Q: What does DFT-PBE give for the (001) surface of BaH2 (Pnma) (7.8 Å film)?
A: The ionization potential is 3.71 eV.

Q: What does HSE06@PBE give for the (010) surface of HfSiO₄ (Cmmm, No. 65) (13.1 Å thick film)?
A: The ionization potential is 8.50 eV.

Task: estimate the HSE06@PBE result for the (001) surface of reidite (ZrSiO₄) (5.2 Å thick film).
Answer: ionization potential 8.67 eV

Task: estimate the HSE06@PBE result for the (110) surface of zinc blende CdSe (F4̄3m, No. 216) (10.8 Å thick film).
Answer: ionization potential 6.21 eV
Experimentally, CdSe (phase not stated) has an ionisation energy of 6.62 eV (single crystal, (110) face, 1x1 surface).

Q: What does PBE+D4 give for the (112̄0) surface of Cd₂SSe (R3m, No. 160) (4.2 Å thick film)?
A: The ionization potential is 5.79 eV.

Q: What does DFT-r2SCAN give for the (100) surface of GeSi₅ (Imm2, No. 44) (slab thickness 7.8 Å, H-passivated)?
A: The ionization potential is 4.83 eV.

Q: What does DFT (LDA) give for the (112̄0) surface of hexagonal diamond Si (slab thickness 7.6 Å, H-passivated)?
A: The ionization potential is 5.04 eV.

Q: What does DFT-PBE give for an ultrathin sheet of PbSe (Cmcm, No. 63) (4-layer-thick film)?
A: The ionization potential is 4.31 eV.

Q: What does DFT-PBEsol give for the (100) surface of Te₈S (C2, No. 5) (11.0 Å thick film) (remark: doubtful: the k-points may have missed a band edge, or a crossing of bands)?
A: The ionization potential is 4.81 eV.

Q: What does rev-vdW-DF2 give for the (100) surface of HfO2 (Pca21) (10.5 Å film)?
A: The ionization potential is 7.28 eV.

Q: What does DFT-PBEsol give for a film, in (010) orientation, of MgZn₂O₃ (film thickness ~15 Å, {110}-oriented with respect to the parent cubic axes)?
A: The ionization potential is 6.16 eV.

Task: estimate the HSE06@PBE result for the (0001) surface of GaAlO₃ (R3̄, No. 148) (17.9 Å thick film).
Answer: ionization potential 7.90 eV